At the a mean-field microkinetic model on RPBE//rev-vdW-DF2 (worse than guessing on published processes) level, thermal ALD of Mo on Mo(321) from Mo(N(CH3)2)4, then Al(CH3)3 (doses: 10 Pa for 2 s then 100 Pa for 10 s, with 5 s purges) (remark: this model missed its lab check; every site acts as a step edge in the model; the model has no sink for the precursor's carbon, so any that stays limits growth; saturation is unsure, as dense layers rebuild the surface; no growth of Mo, with solid C favoured; that may be false, as this functional puts deposition too far uphill) shows a net growth per cycle (GPC) of Mo at 100 °C of 0.00 atoms/nm², a net growth per cycle (GPC) of Mo at 200 °C of 0.00 atoms/nm² and a net growth per cycle (GPC) of Mo at 400 °C of 0.00 atoms/nm².